DFT results

When orthorhombic ordered Ba0.5Sr0.5Al in No. 63 is calculated with r2SCAN+rVV10 (remark: elastically unstable), the elastic constant (C11) is 67.1 GPa, the elastic constant (C12) is 6.8 GPa, the elastic constant (C13) is 10.2 GPa, the elastic constant (C22) is 33.9 GPa, the elastic constant (C23) is 2.1 GPa and the elastic constant (C33) is 67.7 GPa.
When KCN in Cc is calculated with r²SCAN, the elastic constant (C44) is 15.4 GPa, the elastic constant (C55) is 4.9 GPa, the elastic constant (C66) is 2.3 GPa, the elastic constant (C15) is -1.1 GPa, the elastic constant (C25) is 3.5 GPa and the elastic constant (C35) is 2.8 GPa.
When Ca2Ir2Zn in Immm is calculated with r²SCAN, the elastic constant (C11) is 174 GPa, the elastic constant (C12) is 103 GPa, the elastic constant (C13) is 39.3 GPa, the elastic constant (C22) is 203 GPa, the elastic constant (C23) is 63.0 GPa and the elastic constant (C33) is 125 GPa.
When monoclinic InZn5Mg6 in No. 10 is calculated with r²SCAN, the elastic constant (C11) is 100 GPa, the elastic constant (C12) is 51.2 GPa, the elastic constant (C13) is 13.2 GPa, the elastic constant (C22) is 58.0 GPa, the elastic constant (C23) is 52.0 GPa and the elastic constant (C33) is 99.5 GPa.